Calculated properties

Task: estimate the r²SCAN+rVV10 result for a 3-atom Ni cluster on α-cristobalite SiO2(101) with 4.9 single silanols per nm² (remark: this method missed its lab check; reactions weren't searched for, so a lower one may exist).
Answer: energy of a form that breaks surface bonds, relative to the lowest intact form -1.74 eV

Task: estimate the r²SCAN+rVV10 result for Mo_3 supported on CH3-passivated Si(111), every top-layer Si atom capped by a single CH3 (remark: this method missed its lab check; reactions weren't searched for, so a lower one may exist).
Answer: energy of a form that breaks surface bonds, relative to the lowest intact form -2.14 eV

Q: What does r²SCAN+rVV10 give for Rh 5-atom cluster supported on TiN(111) with a complete O layer occupying the next layer of N sites (remark: an idealized termination; this method missed its lab check; reactions weren't searched for, so a lower one may exist)?
A: The energy of a form that breaks surface bonds, relative to the lowest intact form is -0.45 eV.